{"formula": "reaction Co(acac)2(g) + Si2H6(g) → CoSi2(s) + CH3CHCHC(CH3)O(g) + CH3CCH(g) + HCHO(g) + CO(g) + 2 H2(g) + H2O(g)", "case": "acac: acetylacetonate", "xc": "rev-vdW-DF2", "remark": "this method missed its lab check, putting depositions too far uphill", "electronic contribution to the reaction energy [eV]": 2.04, "Gibbs free energy of reaction at 200 °C and 1 bar partial pressure of each gas [eV]": -1.72, "Gibbs free energy of reaction at 300 °C and 1 bar partial pressure of each gas [eV]": -2.45, "Gibbs free energy of reaction at 400 °C and 1 bar partial pressure of each gas [eV]": -3.17}
{"formula": "reaction Ru(tmm)(CO)3(g) → Ru(s) + 4 C(s) + 3/2 CO2(g) + 3/2 CH4(g)", "case": "tmm: trimethylenemethane", "xc": "optB88-vdW//rev-vdW-DF2", "remark": "this method missed its lab check, putting depositions too far uphill", "electronic contribution to the reaction energy [eV]": -3.28, "Gibbs free energy of reaction at 200 °C and 1 bar partial pressure of each gas [eV]": -4.26, "Gibbs free energy of reaction at 300 °C and 1 bar partial pressure of each gas [eV]": -4.45, "Gibbs free energy of reaction at 400 °C and 1 bar partial pressure of each gas [eV]": -4.64}
{"formula": "reaction RuH2(PF3)4(g) + 1/2 [Al(N(CH3)2)3]2(g) → RuAl(s) + 3/2 HN(CH3)2(g) + 4 PF3(g) + 3/2 CH3NCH2(g) + H2(g)", "xc": "rev-vdW-DF2", "remark": "this method missed its lab check, putting depositions too far uphill", "electronic contribution to the reaction energy [eV]": 4.34, "Gibbs free energy of reaction at 200 °C and 1 bar partial pressure of each gas [eV]": -1.04, "Gibbs free energy of reaction at 300 °C and 1 bar partial pressure of each gas [eV]": -2.06, "Gibbs free energy of reaction at 400 °C and 1 bar partial pressure of each gas [eV]": -3.06}
{"formula": "the reaction 3 Mo(CO)6(g) + 2 SiH2I2(g) → Mo3Si(s) + SiI4(g) + 18 CO(g) + 2 H2(g)", "xc": "optB88-vdW//rev-vdW-DF2", "remark": "this method missed its lab check, putting depositions too far uphill", "electronic contribution to the reaction energy [eV]": 13.99, "Gibbs free energy of reaction at 200 °C and 1 bar partial pressure of each gas [eV]": 2.38, "Gibbs free energy of reaction at 300 °C and 1 bar partial pressure of each gas [eV]": 0.18, "Gibbs free energy of reaction at 400 °C and 1 bar partial pressure of each gas [eV]": -1.99}
{"formula": "reaction Ti(CH3)Cl3(g) + 4 Si2Cl6(g) + 2 H2(g) → TiSi2(s) + 6 SiCl4(g) + CH4(g) + 3 HCl(g)", "xc": "r2SCAN+rVV10//rev-vdW-DF2", "remark": "this method missed its lab check, putting depositions too far uphill", "electronic contribution to the reaction energy [eV]": 0.85, "Gibbs free energy of reaction at 200 °C and 1 bar partial pressure of each gas [eV]": -0.65, "Gibbs free energy of reaction at 300 °C and 1 bar partial pressure of each gas [eV]": -0.96, "Gibbs free energy of reaction at 400 °C and 1 bar partial pressure of each gas [eV]": -1.25}
{"formula": "reaction 5 MoO2Br2(g) + 18 SiHCl3(g) + 18 H2(g) → Mo5Si3(s) + 5 SiBr2(g) + 10 SiO(g) + 54 HCl(g)", "xc": "r2SCAN+rVV10//rev-vdW-DF2", "remark": "this method missed its lab check, putting depositions too far uphill", "electronic contribution to the reaction energy [eV]": 61.96, "Gibbs free energy of reaction at 200 °C and 1 bar partial pressure of each gas [eV]": 41.44, "Gibbs free energy of reaction at 300 °C and 1 bar partial pressure of each gas [eV]": 37.33, "Gibbs free energy of reaction at 400 °C and 1 bar partial pressure of each gas [eV]": 33.26}
{"formula": "the reaction Ta(CH3)3Cl2(g) + 4 [Al(CH3)2Cl]2(g) → Al3Ta(s) + 5 Al(CH3)Cl2(g) + 14 CH3(g)", "xc": "optB88-vdW//rev-vdW-DF2", "remark": "this method missed its lab check, putting depositions too far uphill", "electronic contribution to the reaction energy [eV]": 28.86, "Gibbs free energy of reaction at 200 °C and 1 bar partial pressure of each gas [eV]": 17.59, "Gibbs free energy of reaction at 300 °C and 1 bar partial pressure of each gas [eV]": 15.56, "Gibbs free energy of reaction at 400 °C and 1 bar partial pressure of each gas [eV]": 13.55}
{"formula": "reaction MoOCl4(g) + 2 SiH(CH3)3(g) → Mo(s) + 2 SiCl2(g) + CO(g) + 5/2 H2(g) + 5 CH3(g)", "xc": "r2SCAN+rVV10//rev-vdW-DF2", "remark": "this method missed its lab check, putting depositions too far uphill", "electronic contribution to the reaction energy [eV]": 14.19, "Gibbs free energy of reaction at 200 °C and 1 bar partial pressure of each gas [eV]": 7.94, "Gibbs free energy of reaction at 300 °C and 1 bar partial pressure of each gas [eV]": 6.85, "Gibbs free energy of reaction at 400 °C and 1 bar partial pressure of each gas [eV]": 5.75}
{"formula": "the reaction 1/2 [RuF5]2(g) + 5/2 N2H4(g) → Ru(s) + 5/2 NHNH(g) + 5 HF(g)", "xc": "rev-vdW-DF2", "remark": "this method missed its lab check, putting depositions too far uphill", "electronic contribution to the reaction energy [eV]": -0.10, "Gibbs free energy of reaction at 200 °C and 1 bar partial pressure of each gas [eV]": -3.58, "Gibbs free energy of reaction at 300 °C and 1 bar partial pressure of each gas [eV]": -4.21, "Gibbs free energy of reaction at 400 °C and 1 bar partial pressure of each gas [eV]": -4.85}
{"formula": "the reaction WO2Cl2(g) + 5 SiH2I2(g) → WSi2(s) + SiCl2(g) + 2 SiO(g) + 10 HI(g)", "xc": "rev-vdW-DF2", "remark": "this method missed its lab check, putting depositions too far uphill", "electronic contribution to the reaction energy [eV]": 8.52, "Gibbs free energy of reaction at 200 °C and 1 bar partial pressure of each gas [eV]": 3.77, "Gibbs free energy of reaction at 300 °C and 1 bar partial pressure of each gas [eV]": 2.89, "Gibbs free energy of reaction at 400 °C and 1 bar partial pressure of each gas [eV]": 2.02}
{"formula": "the reaction Rh(CH2CHCH2)(CO)2(g) + 5/2 chd(g) → Rh(s) + 5/2 C6H6(g) + CH3CHCH2(g) + 2 CO(g) + 2 H2(g)", "case": "chd: 1,3-cyclohexadiene", "xc": "optB88-vdW//rev-vdW-DF2", "remark": "this method missed its lab check, putting depositions too far uphill", "electronic contribution to the reaction energy [eV]": 0.06, "Gibbs free energy of reaction at 200 °C and 1 bar partial pressure of each gas [eV]": -2.84, "Gibbs free energy of reaction at 300 °C and 1 bar partial pressure of each gas [eV]": -3.34, "Gibbs free energy of reaction at 400 °C and 1 bar partial pressure of each gas [eV]": -3.85}
{"formula": "reaction 5/4 Mo3Si(s) + MoF5(g) → 19/4 Mo(s) + 5/4 SiF4(g)", "xc": "RPBE//rev-vdW-DF2", "remark": "this method missed its lab check, putting depositions too far uphill", "electronic contribution to the reaction energy [eV]": -3.56, "Gibbs free energy of reaction at 200 °C and 1 bar partial pressure of each gas [eV]": -3.46, "Gibbs free energy of reaction at 300 °C and 1 bar partial pressure of each gas [eV]": -3.45, "Gibbs free energy of reaction at 400 °C and 1 bar partial pressure of each gas [eV]": -3.43}